DFT results

crystal & system & method & remark & energy relative to adsorbed H [eV] \\
\hline
interstitial hydrogen just below the aluminum-terminated (110) surface of Al3Ti & the most weakly bound atom of an adsorbed layer of 10.0 H atoms/nm² (7 per cell), with the others left on the surface, most stable site up to 2.15 Å deep & BEEF-vdW on rescaled rev-vdW-DF2 geometries & the same calculation in rev-vdW-DF2 missed its lab check on pure metals & 0.37 \\